* Ca1 Ge4 O9 [P321]: r2SCAN with the gap of HSE06, with independent particles largest principal refractive index in the long-wavelength limit 1.78, WDD single-effective-oscillator energy Eo 11.2 eV
* Bi4 O11 Ta2 [P-1]: r2SCAN with the gap of HSE06, with independent particles largest principal refractive index in the long-wavelength limit 2.33, WDD single-effective-oscillator energy Eo 7.3 eV
* SrCaSi [Pnma]: r2SCAN with the gap of HSE06, with independent particles largest principal refractive index in the long-wavelength limit 3.51, WDD single-effective-oscillator energy Eo 2.6 eV
* InSbS3 [Cmc21]: r2SCAN with the gap of HSE06, with independent particles largest principal refractive index in the long-wavelength limit 3.29, WDD single-effective-oscillator energy Eo 3.9 eV
* Ag2MgGeTe4 [I-42m]: r2SCAN with the gap of HSE06, with independent particles largest principal refractive index in the long-wavelength limit 3.15, WDD single-effective-oscillator energy Eo 2.6 eV
* BaLu2Te4 [Pnma], gap: G0W0: r2SCAN with the gap of G₀W₀@r2SCAN, with independent particles largest principal refractive index in the long-wavelength limit 2.65, WDD single-effective-oscillator energy Eo 5.1 eV
* Be1 Te4 Zn3 [P-43m], gap: own: r2SCAN, with independent particles largest principal refractive index in the long-wavelength limit 2.79, WDD single-effective-oscillator energy Eo 4.8 eV
* Ruddlesden–Popper Sr3Ti2O7 [I4/mmm]: r2SCAN with the gap of HSE06, with independent particles largest principal refractive index in the long-wavelength limit 2.13, WDD single-effective-oscillator energy Eo 7.8 eV
* calcium monoaluminate [P21]: r2SCAN with the gap of HSE06, with independent particles largest principal refractive index in the long-wavelength limit 1.64, WDD single-effective-oscillator energy Eo 12.4 eV
* Li1 N4 Re1 Sr2 [P21/m]: r2SCAN+rVV10 with the gap of HSE06, with independent particles largest principal refractive index in the long-wavelength limit 2.38, WDD single-effective-oscillator energy Eo 6.5 eV
* Bi3SbO7 [P-1]: r2SCAN with the gap of HSE06, with independent particles largest principal refractive index in the long-wavelength limit 2.29, WDD single-effective-oscillator energy Eo 7.3 eV
* orthorhombic distrontium silicide: r2SCAN with the gap of HSE06, with independent particles largest principal refractive index in the long-wavelength limit 3.53, WDD single-effective-oscillator energy Eo 2.4 eV
* B2 Mg1 O6 Zr1 [R-3]: r2SCAN with the gap of HSE06, with independent particles largest principal refractive index in the long-wavelength limit 1.82, WDD single-effective-oscillator energy Eo 11.4 eV
* Ag1 Ga1 S4 Zn2 [I-42m]: r2SCAN with the gap of HSE06, with independent particles largest principal refractive index in the long-wavelength limit 2.36, WDD single-effective-oscillator energy Eo 6.4 eV
* B6 Ba1 K1 O12 Y1 [R3]: r2SCAN with the gap of HSE06, with independent particles largest principal refractive index in the long-wavelength limit 1.65, WDD single-effective-oscillator energy Eo 13.0 eV
* Hf1 O8 Te3 [Ia-3]: r2SCAN with the gap of HSE06, with independent particles largest principal refractive index in the long-wavelength limit 2.02, WDD single-effective-oscillator energy Eo 8.5 eV